Computed values

Within vdW-DF3-opt2, V<sub>Si</sub> (q = 0) (site 2 of 2) in SnGe<sub>5</sub>Si<sub>2</sub> (space group Pm) (32-atom supercell, elemental reference states) (remark: doubtful: it includes the strain energy of another functional's geometry) is found to have a formation enthalpy of 1.2 eV.

In<sub>4</sub>Rh<sub>5</sub>Nb (space group P4/mmm) was studied in HSE06 hybrid DFT, where its calculated band gap E<sub>g</sub> equals 0.0 eV.